Calculated properties

SiHN(C(CH3)(NCH3))(CH3) adsorbed on Si-terminated IrSi(011) (axes b < a < c)
functional: rev-vdW-DF2
smallest bond length between N of the adsorbate and Si of the surface: 1.85 Å
smallest bond length between Si of the adsorbate and Ir of the surface: 2.30 Å
longest C-N bond length in the adsorbate: 1.47 Å
intra-adsorbate C–C bond length: 1.50 Å
d(N–Si) in the adsorbate: 1.84 Å
d(Si–H) in the adsorbate: 1.50 Å

SiBrN(CH3)2 adsorbed on Si-terminated tetragonal WSi2(112)
functional: rev-vdW-DF2
smallest bond length between N of the adsorbate and Si of the surface: 1.97 Å
nearest-neighbor distance from adsorbate Si to surface Si: 2.30 Å
smallest bond length between Si of the adsorbate and W of the surface: 2.45 Å
d(C–N) in the adsorbate: 1.49 Å
d(N–Si) in the adsorbate: 1.88 Å
d(Si–Br) in the adsorbate: 2.27 Å

CH3NH adsorbed on Si-terminated tetragonal MoSi2(112)
functional: rev-vdW-DF2
smallest bond length between N of the adsorbate and Si of the surface: 1.72 Å
d(C–H) in the adsorbate: 1.10 Å
d(C–N) in the adsorbate: 1.46 Å
d(N–H) in the adsorbate: 1.02 Å

SiCl$_{3}$N(C(CH$_{3}$)(NCH$_{3}$))(CH$_{3}$) fragment on Ni–Si-terminated NiSi (111)
functional: rev-vdW-DF2
remark: a lower, chelated state may have been missed
smallest bond length between N of the adsorbate and Si of the surface: 1.98 Å
smallest bond length between C of the adsorbate and Si of the surface: 2.04 Å
longest C-N bond length in the adsorbate: 1.53 Å
intra-adsorbate C–C bond length: 1.53 Å
d(N–Si) in the adsorbate: 1.72 Å
longest Si-Cl bond length in the adsorbate: 2.06 Å

SiHN(CH$_{3}$)$_{2}$ on the Co/Si-terminated (100) surface of CoSi
functional: rev-vdW-DF2
smallest bond length between N of the adsorbate and Si of the surface: 1.95 Å
smallest bond length between Si of the adsorbate and Co of the surface: 2.18 Å
nearest-neighbor distance from adsorbate Si to surface Si: 2.48 Å
d(C–N) in the adsorbate: 1.48 Å
d(N–Si) in the adsorbate: 1.92 Å
d(Si–H) in the adsorbate: 1.50 Å